With vdW-DF-cx, we obtain for a (11-20) slab of Pb2SnSe3 [P-3m1, no. 164] (slab thickness = 8.6 Å) a VBM depth below vacuum of 4.49 eV.
With PBE0@PBE, we obtain for a (110) slab of NaCl-type TlI (slab thickness = 15.1 Å) a VBM depth below vacuum of 6.25 eV. Experimentally, TlI (Cmcm) has an ionisation energy of 5.6 eV (photoelectric emission).
With GFN1-xTB (tight binding), we obtain for a Sb-for-Si substitution (SbSi) in Ge2Si [F222, no. 22] (in-plane biaxial strain of -1%, (110) orientation (pseudocubic {100}), 1-in-10 substitution) a calculated occupied-unoccupied gap of 0.000 eV.
With PBE, we obtain for a (11-20) slab of O3-NaTiO2 (slab thickness = 9.0 Å) a work function of 2.23 eV.
Calculations on the (001) surface of rock-salt RbBr [Fm-3m] (17.0 Å film) with PBE yield a VBM depth below vacuum of 5.82 eV.
With vdW-DF-cx, we obtain for CsYHgSe3 [Cmcm, no. 63] a calculated band-gap energy of 1.54 eV. In the lab, it shows a band gap of 2.54 eV (orthorhombic, single crystal, (001) face, measured on (001) crystal face).
Calculations on a (10-10) slab of Sc2InN3 [P-3m1, no. 164] (slab thickness = 14.0 Å) with HSE06 yield a calculated band-gap energy of 0.83 eV.
With r²SCAN+D3(BJ), we obtain for an atomically thin sheet of PbCdTe2 [R3m, no. 160] (1L) a cleavage energy of 0.26 J m⁻².
Calculations on a neutral Y vacancy (VY) in YSc2InN4 [I-4m2, no. 119] (32-atom simulation cell, with respect to the elemental phases) with LDA (remark: doubtful: it includes the strain energy of another functional's geometry) yield a formation energy of 9.61 eV.
Calculations on a (110) slab of cubic AlN [F-43m, no. 216] (slab thickness = 7.7 Å) with MACE-MPA-0+D3(BJ) (machine-learned potential) yield a γ_surf of 2.65 J m⁻².
With r2SCAN, we obtain for ScAu3 [P63/mmc, no. 194] an electronic DOS in a window of about ±0.2 eV centered on the Fermi energy of 0.477 states/eV per atom.
With r2SCAN, we obtain for a (111) slab of Si (H-terminated 12.6 Å slab) a VBM depth below vacuum of 4.93 eV.
With PBE+D3(BJ), we obtain for an atomically thin sheet of InOCl [Pmmn, no. 59] (2L) an effective mass of electrons of 0.34 mₑ.
With LDA, we obtain for a (100) slab of PtNi6 [C2/m, no. 12] (slab thickness = 14.9 Å) an electronic DOS in a window of about ±0.2 eV centered on the Fermi energy of 1.659 states/eV per atom, a spin polarisation of the electronic states near the Fermi level of -72.50 % and a maximum atom-resolved spin moment of 0.758 Bohr magnetons.
With r2SCAN, we obtain for FeTi2P2Cl2 [Cm, no. 8] (remark: doubtful) an electronic DOS in a window of about ±0.2 eV centered on the Fermi energy of 0.644 states/eV per atom.
With r2SCAN, we obtain for a (101) slab of C16 Zr2Ni (slab thickness = 4.0 Å) a work function of 3.55 eV.